Calculated properties

formula; theory; shortest C-Ru distance (adsorbate C, surface Ru) [Å]; longest intra-adsorbate C-C bond length [Å]
Ru(0001) with adsorbed CH3C(C)CH3; rev-vdW-DF2; 2.02; 1.51